First-principles data

- NH4In4Br5 (P-4, tetragonal): r²SCAN+rVV10 rigidity modulus 9 GPa, elastic modulus 23 GPa
- Mg3IrO6 (R-3, rhombohedral): r2SCAN meta-GGA rigidity modulus 70 GPa, elastic modulus 180 GPa
- NaN (Pnma, orthorhombic): r2SCAN meta-GGA rigidity modulus 26.8 GPa, elastic modulus 66.5 GPa
- Mg2Zn2N2IBr (Pbca, orthorhombic): r²SCAN+rVV10 rigidity modulus 21 GPa, elastic modulus 56 GPa
- Ba8Al16O31 (C2, monoclinic): r2SCAN meta-GGA rigidity modulus 44 GPa, elastic modulus 113 GPa
- VMo3N (P4/nmm, tetragonal): r2SCAN meta-GGA rigidity modulus 122 GPa, elastic modulus 315 GPa
- RaSn (Cmcm): r2SCAN meta-GGA rigidity modulus 16 GPa, elastic modulus 39 GPa
- CuNi4O5 (C2/m, monoclinic): r²SCAN+U+rVV10 rigidity modulus 95 GPa, elastic modulus 248 GPa